Computed values

Within r2SCAN+U, rhombohedral BaNi4O8 (R-3m, rhombohedral) is found to have a Ni–O nearest-neighbor distance of 1.87 Å and a Ba–O nearest-neighbor distance of 2.68 Å.
Within r2SCAN+rVV10 with HSE06 band edges, a Ti-on-vanadium substitution (Ti_{V}) in monoclinic V2O3(SeO3)2 (P2_1/c, monoclinic) (Wyck. 4e, frac. coords [0.39, 0.13, 0.63]) is found to have a (−/0) charge transition level above the VBM of 0.99 eV and a (−/0) charge transition level below the CBM of 2.31 eV.
A random mixed crystal of Ag2Zn0.75Fe0.25SiS4 (Pc, monoclinic) was studied in r²SCAN, where its ΔH_mix equals 0.1 meV/atom, its interaction parameter Ω equals 0.003 eV per shared site, its net spin magnetic moment per atom equals 0.00 μ_B/atom, its D_calc equals 4.33 g/cm^3 and its relative excess volume V^E/V_Vegard equals 0.0 %.
The (1 0 1) face of tetragonal TaSiAs (P4/nmm, tetragonal) (terminated by As over Si) was studied in r²SCAN, where its mean of the two principal surface stresses (tension positive) equals 2.4 N/m.
Within r2SCAN+rVV10, monoclinic octachloronaphthalene (C10Cl8) (P2_1/c, monoclinic) is found to have an energy above the convex hull of 128 meV/atom, a cohesive energy of 4.92 eV/atom and a D_calc of 2.17 g/cm^3.
Within r²SCAN, the (1 1 2) face of tetragonal Ca2Ni4ZnP3 (P-4m2, tetragonal) (terminated by NiP over Ca2Ni2ZnP) is found to have a WF of 3.82 eV.
Within HSE06, the (1 0 0) face of tetragonal Bi2Cu2O2TeS (P4mm, tetragonal) (terminated by BiCuOS over BiCuOTe, from the bulk band edges) is found to have an electron affinity χ of 3.74 eV.
Within r2SCAN with HSE06 band edges, N on Zn's site in MgZn2N2 (P-3m1) (remark: further charges may be stable) is found to have a number of unpaired electrons per defect of charge +3 of 0.00, a number of unpaired electrons per defect of charge 0 of 1 and a number of unpaired electrons per defect of charge -1 of 2.
A Sn vacancy defect (VSn) in monoclinic Cu2CdSnTeSe3 (Cm, monoclinic) (growth conditions giving the lowest defect formation energy) was studied in r2SCAN+rVV10 with HSE06 band edges, where its formation energy in the +2 charge state with the Fermi level at the valence band maximum equals 1.97 eV.
Within r2SCAN+rVV10, the (10-14) face of rhombohedral InGeTe3 (R-3, rhombohedral) (terminated by Te over InTe and Ge, from the bulk band edges) is found to have an electron affinity χ of 4.62 eV.
The (0 2 3) face of monoclinic GeNTe (C2/m, monoclinic) (terminated by a half-occupied layer of Te over Ge, Ge, 2 Te and Ge, from the bulk band edges) was studied in r2SCAN+rVV10, where its ionisation energy equals 4.30 eV.
Within r2SCAN+rVV10 with HSE06 band edges, an I-on-Te substitution (ITe) in 2H-molybdenum ditelluride (P6_3/mmc, hexagonal) (growth conditions giving the lowest defect formation energy) is found to have an E_form (EF at midgap) of 1.54 eV.